{"compound": "Ni5O8(100) slab", "space_group": "C2/m", "system": "slab thickness = 4.5 Å", "method": "r²SCAN", "remark": "not the ground state", "VBM depth below vacuum [eV]": 5.99}
{"compound": "Rh5Zn(101) slab", "space_group": "P4/mmm", "system": "slab thickness = 13.1 Å", "method": "r²SCAN+D3(BJ)-ATM", "work function Φ [eV]": 4.61}
{"compound": "BaMgAu(101) slab", "space_group": "P4/nmm", "system": "slab thickness = 4.0 Å", "method": "WC", "remark": "doubtful: it includes the strain energy of another functional's geometry", "specific surface energy [J m-2]": 0.66}
{"compound": "HfZrTiS6", "space_group": "Cm", "system": "sheet, 1-layer", "method": "optB88-vdW", "VBM depth below vacuum [eV]": 6.56}
{"compound": "HgZn4STe4", "space_group": "I-4", "method": "GGA-PBEsol", "V/N [Å³ per atom]": 27.0}
{"compound": "LiAgAl2Se4", "space_group": "I-42m", "system": "neutral missing Al atom, pure-element reservoirs, 40-atom supercell", "method": "SevenNet-l3i5 (machine-learned potential)", "E_f [eV]": 3.79}
{"compound": "Au3AgSn2(100) slab", "space_group": "Cmcm", "system": "slab thickness = 12.0 Å", "method": "HSE12s", "work function Φ [eV]": 4.27}
{"compound": "Pd6AgZn2", "space_group": "Fmmm", "system": "(010) surface, 10.9 Å film", "method": "DFT-LDA", "electronic DOS in a window of about ±0.2 eV centered on the Fermi energy [states/eV per atom]": 0.570}
{"compound": "AgSbSe3", "space_group": "C2/m", "system": "neutral Se-on-Ag antisite, 30-atom cell, from the pure elements", "method": "DFT-LDA", "E_f [eV]": 0.59}
{"compound": "La6AuAg2(10-11) slab", "space_group": "P-3m1", "system": "slab thickness = 8.5 Å", "method": "DFT-LDA", "remark": "doubtful: it includes the strain energy of another functional's geometry", "specific surface energy [J m-2]": 0.94}
{"compound": "HfAuAg", "space_group": "P4/nmm", "system": "neutral missing Ag atom, pure-element reservoirs, 24-atom supercell", "method": "vdW-DF-cx", "remark": "doubtful: it includes the strain energy of another functional's geometry", "E_f [eV]": 1.27}
{"compound": "K2AuP", "space_group": "Cmcm", "system": "Pb on the Au site, 1/8 substitution", "method": "HSE", "remark": "doubtful: it includes the strain energy of another functional's geometry", "substitution energy [eV]": 2.03}
{"compound": "Sc2SnN", "space_group": "P63/mmc", "method": "r²SCAN+SOC", "V/N [Å³ per atom]": 16.9}
{"compound": "CrIr2(001) slab", "space_group": "Cmcm", "system": "slab thickness = 6.4 Å", "method": "HSE12", "work function Φ [eV]": 5.35}
{"compound": "Na2CdSnS4(100) slab", "space_group": "I-4", "system": "slab thickness = 12.9 Å", "method": "GGA-PBEsol", "E_vac − E_CBM [eV]": 4.07}
{"compound": "SrAg2GaSi", "space_group": "I4mm", "method": "GGA-PBEsol", "E_form [eV atom⁻¹]": -0.35}
{"compound": "Sc2RuNi", "space_group": "Fm-3m", "system": "(110) surface, 8.9 Å film", "method": "GGA-PBEsol", "specific surface energy [J m-2]": 1.88}
{"compound": "Be2Si2AsP3", "space_group": "C2", "method": "GGA-PBEsol", "directionally averaged hole effective mass (harmonic mean) [m0]": 0.286, "modulus of rigidity (Hill average) [GPa]": 66.59, "aggregate Young's modulus Y (VRH) [GPa]": 161.6, "highest zone-center phonon frequency of the computed cell [cm⁻¹]": 600.6, "ΔH_mix relative to BeSiP2 (I-42d) and BeSiAs2 (I-42d) [meV/atom]": 3.908, "ν_H": 0.213}
{"compound": "Sr3Au2Al7", "space_group": "C2/m", "system": "Hg on the Al site (7-fold site), 1/21 substitution", "method": "SG4", "electronic DOS in a window of about ±0.4 eV centered on the Fermi energy [states/eV per atom]": 0.429}
{"compound": "SrY2Ni4Ga2", "space_group": "C2/m", "system": "neutral missing Ni atom (9-fold site), pure-element reservoirs, 27-atom supercell", "method": "GGA-PBEsol", "E_f [eV]": 1.46}
{"compound": "Sr5Ir3O12", "space_group": "P-62m", "system": "Pt on the Ir site, 1/6 substitution", "method": "r²SCAN", "cell parameter a [Å]": 9.862, "unit cell dimension c [Å]": 3.269, "average nearest-neighbor distance at the 6-coordinate dopant site [Å]": 2.049, "change in average atomic volume [%]": 0.294}
{"compound": "NbVO5", "space_group": "P4/nmm", "method": "GGA-PBEsol", "V/N [Å³ per atom]": 13.3}
{"compound": "Pb2SnS3", "space_group": "Immm", "system": "(001) surface, 18.6 Å film", "method": "TASK", "E_vac − E_CBM [eV]": 2.84}
{"compound": "La2Rh3Al", "space_group": "R-3m", "system": "neutral Al-on-Rh antisite, 24-atom cell, from the pure elements", "method": "MS-B86bl", "remark": "doubtful: it includes the strain energy of another functional's geometry", "E_f [eV]": 1.21}
{"compound": "CaGe2P2", "space_group": "R-3m", "system": "neutral Ge interstitial, 35-atom cell, from the pure elements", "method": "r²SCAN+rVV10", "E_f [eV]": 3.64}
{"compound": "WSSe", "system": "Sb on the W site (next to 4 S and 2 Se) in a sheet, dopant: Sb, 25%", "method": "GGA-PBEsol", "remark": "doubtful", "work function Φ [eV]": 5.18}
{"compound": "InTeS", "space_group": "P21/c", "method": "r²SCAN", "cell parameter a [Å]": 7.180, "b lattice parameter [Å]": 5.152, "unit cell dimension c [Å]": 9.175, "density [g/cm^3]": 5.372, "average nearest-neighbour interatomic distance [Å]": 2.641, "lattice angle β of the conventional cell [degrees]": 90.02}
{"compound": "Sr2Ni2SnSi3", "space_group": "Cm", "method": "GGA-PBEsol", "V/N [Å³ per atom]": 19.2}
{"compound": "MgCu2In", "space_group": "Fm-3m", "method": "GGA-PBEsol", "elastic stiffness c44 [GPa]": 74.14, "ν_H": 0.321}
{"compound": "Y2Sc2GaN5", "space_group": "R-3m", "system": "neutral missing Y atom, periodic cell with 30 atoms", "method": "DFT-LDA", "remark": "doubtful: the moment doesn't fit the electron count, so bands are partly filled on this k-mesh", "net μ_spin per cell [Bohr magnetons]": 1.76, "max. atomic spin moment m_s [Bohr magnetons]": 0.326}
{"compound": "CoPt4Ni(101) slab", "space_group": "P4/mmm", "system": "slab thickness = 10.5 Å", "method": "GGA-PBEsol", "specific surface energy [J m-2]": 2.34}
{"compound": "fergusonite YTaO4", "space_group": "C2/c", "system": "Br on the O site (3-fold site), 1/16 substitution", "method": "OFR2", "net μ_spin per cell [Bohr magnetons]": 1}